DFT results

| Formula | Space group | Theory | Result |
|---|---|---|---|
| TiCuSr2O5 | P4/mmm | PBEsol | energy width of the frontier d-orbital band 1.24 eV; dominant hopping parameter t for the frontier d bands 0.134 eV; dimensionality of the network of ions linked by large transfer integrals 2; spread of the on-site energies of the frontier d orbitals 0.00 eV |
| Fe2CaO6 | P-31m | r²SCAN+U | theoretical density 4.00 g/cm^3 |